Compound  Space group  Functional  Shear modulus (Hill average) [GPa]  Young's modulus (Hill average) [GPa]  Poisson's ratio (Hill average)  Longitudinal speed of sound in a polycrystal [km/s]  Transverse speed of sound in a polycrystal [km/s]  Elastic Debye temperature [K]
InAl₂  Immm  PET-MAD-S 1.6 (machine-learned potential)  12.45  35.00  0.406  4.021  1.603  201.6